{"formula": "LaMgAuZn₂", "sg": "Imm2", "xc": "r2SCAN", "hyperbolic window width [eV]": 0.00, "average interband ε₂ between 800 and 2500 nm": 38}
{"formula": "Cs2Hg2SnCl4", "sg": "I4/mmm", "xc": "r2SCAN+rVV10", "hyperbolic window width [eV]": 2.01, "average interband ε₂ between 800 and 2500 nm": 1.0}
{"formula": "La₂Mg₃Zn₂", "sg": "C2/m", "xc": "r2SCAN", "hyperbolic window width [eV]": 0.00, "average interband ε₂ between 800 and 2500 nm": 43}
{"formula": "ZrTa₅Nb₄", "sg": "P4/mmm", "xc": "r2SCAN", "hyperbolic window width [eV]": 0.00, "average interband ε₂ between 800 and 2500 nm": 34}
{"formula": "Rh2PdIn3", "sg": "P4/mmm", "xc": "r2SCAN", "hyperbolic window width [eV]": 0.00, "average interband ε₂ between 800 and 2500 nm": 27}
{"formula": "MgMnRhCu", "sg": "I-4m2", "xc": "r2SCAN", "hyperbolic window width [eV]": 0.00, "average interband ε₂ between 800 and 2500 nm": 48}
{"formula": "CaLaPtZn", "sg": "Amm2", "xc": "r2SCAN", "hyperbolic window width [eV]": 0.00, "average interband ε₂ between 800 and 2500 nm": 49}
{"formula": "PtCu2Zn8", "sg": "Imm2", "xc": "r2SCAN", "hyperbolic window width [eV]": 0.00, "average interband ε₂ between 800 and 2500 nm": 46}
{"formula": "Ni₈Al₂Si", "sg": "C2/m", "xc": "r2SCAN", "hyperbolic window width [eV]": 0.00, "average interband ε₂ between 800 and 2500 nm": 42}
{"formula": "Gd₂Co₂Al", "sg": "Immm", "xc": "r2SCAN", "hyperbolic window width [eV]": 0.00, "average interband ε₂ between 800 and 2500 nm": 35}
{"formula": "YRuRh", "sg": "Imma", "xc": "r2SCAN", "hyperbolic window width [eV]": 0.00, "average interband ε₂ between 800 and 2500 nm": 49}
{"formula": "Ca₂PdCu₂", "sg": "Immm", "xc": "r2SCAN", "hyperbolic window width [eV]": 0.00, "average interband ε₂ between 800 and 2500 nm": 25}
{"formula": "NbTe₄", "sg": "P4/mcc", "xc": "r2SCAN+rVV10", "hyperbolic window width [eV]": 0.01, "average interband ε₂ between 800 and 2500 nm": 12}
{"formula": "Sr₂PdAu", "sg": "P2₁/m", "xc": "r2SCAN", "hyperbolic window width [eV]": 0.00, "average interband ε₂ between 800 and 2500 nm": 12}
{"formula": "CaMn₂Si₂C", "sg": "P4/mmm", "xc": "r2SCAN", "hyperbolic window width [eV]": 0.00, "average interband ε₂ between 800 and 2500 nm": 35}
{"formula": "Au4GaSb", "sg": "P-1", "xc": "r2SCAN", "hyperbolic window width [eV]": 0.00, "average interband ε₂ between 800 and 2500 nm": 56}
{"formula": "ZrAuGe₂", "sg": "P4/nmm", "xc": "r2SCAN", "hyperbolic window width [eV]": 0.00, "average interband ε₂ between 800 and 2500 nm": 43}
{"formula": "SrPdPt₂Ge₂", "sg": "P-3m1", "xc": "r2SCAN", "hyperbolic window width [eV]": 1.81, "average interband ε₂ between 800 and 2500 nm": 19}
{"formula": "Y₂RuSnC", "sg": "P4/mmm", "xc": "r2SCAN", "hyperbolic window width [eV]": 0.00, "average interband ε₂ between 800 and 2500 nm": 25}
{"formula": "LaZn₉In₂", "sg": "R-3m", "xc": "r2SCAN", "hyperbolic window width [eV]": 0.00, "average interband ε₂ between 800 and 2500 nm": 90}
{"formula": "Ba₂Ni₅Si₄", "sg": "C2/m", "xc": "r2SCAN", "hyperbolic window width [eV]": 0.00, "average interband ε₂ between 800 and 2500 nm": 27}
{"formula": "La2ZrAg", "sg": "P4/mmm", "xc": "r2SCAN", "hyperbolic window width [eV]": 0.00, "average interband ε₂ between 800 and 2500 nm": 49}
{"formula": "NiIr₂Ge₃", "sg": "R-3c", "xc": "r2SCAN", "hyperbolic window width [eV]": 0.00, "average interband ε₂ between 800 and 2500 nm": 29}
{"formula": "Y2Pd4InSn", "sg": "P-3m1", "xc": "r2SCAN", "hyperbolic window width [eV]": 0.00, "average interband ε₂ between 800 and 2500 nm": 24}
{"formula": "Ba2Pd4AgGa3", "sg": "P-4m2", "xc": "r2SCAN", "hyperbolic window width [eV]": 0.00, "average interband ε₂ between 800 and 2500 nm": 34}
{"formula": "LaAg₁₀Al₂", "sg": "Fmmm", "xc": "r2SCAN", "hyperbolic window width [eV]": 0.00, "average interband ε₂ between 800 and 2500 nm": 56}
{"formula": "MgZr₂Zn₂", "sg": "P4/mbm", "xc": "r2SCAN", "hyperbolic window width [eV]": 0.00, "average interband ε₂ between 800 and 2500 nm": 35}
{"formula": "TiV₂", "sg": "P6₃/mmc", "xc": "r2SCAN", "hyperbolic window width [eV]": 0.00, "average interband ε₂ between 800 and 2500 nm": 55}
{"formula": "LaMg₇Zn₅", "sg": "Imm2", "xc": "r2SCAN", "hyperbolic window width [eV]": 0.00, "average interband ε₂ between 800 and 2500 nm": 61}
{"formula": "In₆Bi", "sg": "R-3", "xc": "r2SCAN", "hyperbolic window width [eV]": 0.00, "average interband ε₂ between 800 and 2500 nm": 62}
{"formula": "ZnInGa₅", "sg": "P4/mmm", "xc": "r2SCAN", "hyperbolic window width [eV]": 0.00, "average interband ε₂ between 800 and 2500 nm": 83}
{"formula": "Sr₃Pt₇B₂", "sg": "R-3m", "xc": "r2SCAN", "hyperbolic window width [eV]": 0.00, "average interband ε₂ between 800 and 2500 nm": 42}